Simulation summary

chalcopyrite CuBSe₂ (I4̄2d)
functional: DFT-r2SCAN
optical dielectric constant calculated with r2SCAN: 8.83

Al₃Te₅ (P2₁/c), (101̄)-oriented surface
functional: DFT-r2SCAN
surface energy per unit area: 0.30 J m-2

Cs2MnWN4 (Cm)
functional: DFT-r2SCAN
bulk modulus K: 91 GPa

TeSe₂ (C2/m)
functional: r²SCAN+rVV10
net magnetization: 0.00 Bohr magnetons per atom

Cr2TiO5 (C2/c)
functional: r²SCAN+U
heat of formation: -2.67 eV atom⁻¹

In₂AlN₃ (Cc)
functional: r²SCANh
heat of formation: -0.57 eV atom⁻¹

LiMg11HgAu5Al6O24 (P-1)
functional: r²SCAN+rVV10
density: 6.82 g/cm³
energy above the convex hull of competing phases: 43 meV/atom

Zn3BeSe4 (R3m), temperature: 300
functional: Boltzmann equation in r²SCAN
directionally averaged lattice contribution to the thermal conductivity at room temperature (DFT, r2SCAN): 15.4 W m⁻¹ K⁻¹
lowest directional κL at room temperature (r2SCAN, phonon BTE): 14.03 W m⁻¹ K⁻¹
ratio of largest to smallest principal lattice thermal conductivity at room temperature from the phonon Boltzmann equation at the r²SCAN level: 1.15
average phonon linewidth-to-frequency ratio at room temperature from the Boltzmann transport equation with r2SCAN: 1.18 %
relative coherence contribution to the lattice thermal conductivity at room temperature (BTE, r2SCAN): 1.38 %

LaSbSiO₆ (P312)
functional: DFT-HSE06
net magnetization: 0.00 Bohr magnetons per atom

kotulskite (PdTe)
functional: DFT-r2SCAN
density: 8.94 g/cm³
energy above the convex hull of competing phases: 23 meV/atom
cohesive energy: 3.53 eV atom⁻¹
DOS at EF: 0.53 per eV per atom
experiment: density 9.18 g/cm³ (kotulskite, nickeline type), cohesive energy 626 kJ/mol (heats of formation)

AcScO₃ (R3̄c)
functional: r²SCAN+rVV10
volume: 13.7 Å³ per atom

Be₃SiP₂Se₂ (P4̄m2), temperature: 600, grain: 20
functional: DFT-r2SCAN
lattice thermal conductivity κL in the c direction at 600 K from the phonon BTE with the r2SCAN functional: 18.29 W m⁻¹ K⁻¹

CoMn₅S₄ (Pm)
functional: DFT-r2SCAN
net magnetization: 0.00 Bohr magnetons per atom

L12 Fe₃Ni
functional: revTPSS
volume: 11.1 Å³ per atom

SrZn2Sb2 (P-3m1), (01-13) surface
functional: DFT-r2SCAN
surface energy per unit area: 0.47 J m-2

Ir₂Si₃ (P2₁/m)
functional: DFT-r2SCAN
density: 10.72 g/cm³
energy above the convex hull of competing phases: 74 meV/atom
cohesive energy: 6.26 eV atom⁻¹
DOS at EF: 0.14 per eV per atom